DFT results

* near-interface Ge vacancy in SiO2/Si0.5Ge0.5(001) (Si0.5Ge0.5 pseudomorphic to Si), d_int = 4.9 Å in Si0.5Ge0.5 (interface #1), 1NN shell: 2 Ge, 2 Si: DFT-HSE06 (remark: one site in one model; the defect moves or rebonds away from this site; its rebonding leaves an atom further out short of a bond; not converged with the cell's size; this method missed its lab check; includes rebonding) vertical level above valence band of Si0.5Ge0.5 (charge -1 to -2) 0.74 eV, mass-weighted displacement ΔQ between the charge states (-1/-2) 15.1 amu^½ Å